{"formula": "CoZrSi2", "sg": "R-3m", "xc": "HSE06", "volume per atom [A^3/atom]": 14.3}
{"formula": "PtV", "sg": "P4/mmm", "case": "+1.5% biaxial strain in the (100) plane", "xc": "LDA", "average DOS within approximately ±0.2 eV of the Fermi level [states/eV per atom]": 0.700, "mean Fermi velocity ⟨vF⟩ [10⁵ m/s]": 4.626, "strain energy [meV/atom]": 12.03, "average in-plane normal stress (+ tensile, − compressive) [GPa]": 9.323}